compound  symmetry  method  remark  result
orthorhombic SrLa2H8  No. 71  DFT (r2SCAN)  -  n(La 5d) per atom summed over filled states 1.9; DOS-weighted average of E − E_VBM over occupied La 5d states -2.74 eV; n(La 4f) per atom summed over filled states 0.2; DOS-weighted average of E − E_VBM over occupied La 4f states -1.66 eV; n(H 1s) per atom summed over filled states 1.2; DOS-weighted average of E − E_VBM over occupied H 1s states -2.57 eV
cubic Cs2NaAsBr6  No. 225  r2SCAN+rVV10  -  Bader partial charge averaged over Cs sites 0.86 e; Bader partial charge averaged over Na sites 0.87 e; Bader partial charge averaged over As sites 1.10 e; Bader partial charge averaged over Br sites -0.62 e
monoclinic YPuO5  No. 15  r2SCAN+U  -  shortest Pu–O distance 1.86 Å; shortest Y–O distance 2.24 Å
Y6GeTe3Se2  C2/m  hybrid DFT (HSE06)  -  calculated bandgap 0.00 eV
orthorhombic PdPt3Ga  No. 63  DFT (r2SCAN)  -  unscreened intraband plasma energy 4.02 eV; lowest principal unscreened plasma frequency 3.37 eV; lowest plasmon frequency 21.79 eV; plasmonic quality factor −ε_1/ε_2 at 633 nm 0.39; opaque-surface solar absorptance α_sol 33 %; daylight transmittance of a 10 nm film 19 %
Sr2Pd3Zn4Al  P-4m2  DFT (r2SCAN)  -  Sr 4d projected DOS at the Fermi level (states/eV per Sr atom) 0.43; Pd 4d projected DOS at the Fermi level (states/eV per Pd atom) 0.17; Zn 3d projected DOS at the Fermi level (states/eV per Zn atom) 0.010; Al 3p projected DOS at the Fermi level (states/eV per Al atom) 0.95
rhombohedral Zn3Ga4Al  No. 166  DFT (r2SCAN)  -  shortest Zn–Ga distance 2.62 Å; shortest Ga–Al distance 2.71 Å
BaAgCoF6  P1  r2SCAN+U  -  mean atomic volume 13.8 Å³ per atom
orthorhombic LaAu7Zn5  No. 44  DFT (r2SCAN)  -  EFG tensor eigenvalue V_zz for La -2.33 ×10²¹ V/m²; asymmetry parameter of the electric field gradient at La 0.04; modulus of the lanthanum nuclear quadrupole coupling e²Qq/h 11.6 MHz; highest ν_NQR(La) 2.49 MHz
Na7O2BrCl2  I4/mmm  DFT (r2SCAN)  -  shortest Na–O distance 2.23 Å; shortest Na–Cl distance 2.72 Å; shortest Na–Br distance 3.16 Å
demicheleite-(I) (BiSI)  Pnma  r2SCAN+rVV10 shifted to the HSE06 gap  -  index of refraction along a at a wavelength of 589 nm 3.12; refractive index along the b axis at 589 nm 3.67; n (E ∥ c, λ = 589 nm) 3.44
monazite-type NdAsO4  -  hybrid DFT (HSE06)  4f levels left out  calculated minimum vertical gap between the valence and conduction bands 6.30 eV